Formula; Space group; System; Functional; Remark; Result
tetragonal MoSi₂; I4/mmm, tetragonal; Sn solute, chemical potentials bounded by the elemental phases or spontaneous vacancy formation, competing compounds not considered; DFT-r2SCAN; "this method missed its lab check; may not be converged with the cell's size; this route is in doubt"; "equilibrium activation energy Q for diffusion via Si vacancies in the Mo-rich limit, measured from its lowest-energy site 2.01 eV; equilibrium Ea for Si-vacancy-assisted diffusion from the ground-state site, Si-rich 2.71 eV"
TaSi2; P6222; dissolved Ge, rich limits set by the pure elements or spontaneous vacancies, ignoring other compounds; RPBE on r2SCAN geometries; the same calculation in r2SCAN missed its lab check; "equilibrium activation energy Q for diffusion via Si vacancies in the Ta-rich limit, measured from its lowest-energy site 1.81 eV; equilibrium Ea for Si-vacancy-assisted diffusion from the ground-state site, Si-rich 2.48 eV"